third transition state in the aqueous cleavage of the Ge-N bond of GeF3-NH2 (a cluster model of the oxidised surface of a nitride of Ge) by HF with H3O⁺, 3 further explicit waters, etchant at 1 mol/L, its parts already together, associative path; at this point: Ge-O forms and H transfer by B3LYP-D4/C-PCM => Ge–N distance to the leaving group 1.974 angstrom, magnitude of the imaginary frequency ν‡ 33 cm^-1, forming Ge–O bond distance 3.192 angstrom, angle of the bond being formed to the leaving-group bond 87 °
fourth intermediate in the aqueous cleavage of the Ge-N bond of GeF3-NH2 (a cluster model of the oxidised surface of a nitride of Ge) by water, 3 further explicit waters, in pure water, associative path; at this point: adduct by B3LYP-D4/C-PCM => Ge–N distance to the leaving group 2.022 angstrom
third intermediate in the aqueous cleavage of the Ge-N bond of GeF3-NHGe(OH)3 (a cluster model of the oxidised surface of a nitride of Ge) by acid hydrolysis with H3O⁺, 3 further explicit waters, etchant at 1 mol/L, associative path; at this point: adduct by B3LYP-D4/C-PCM => Ge–N distance to the leaving group 2.018 angstrom, germanium–oxygen distance in the new bond 1.802 angstrom, angle between the newly bound group and the leaving group at the reaction center 89 °
GeF₃-NHGe(OH)₃ dissolved in water, prior to attack on the bond marked by the dash by B3LYP-D4/C-PCM => Ge–N distance to the leaving group 1.775 angstrom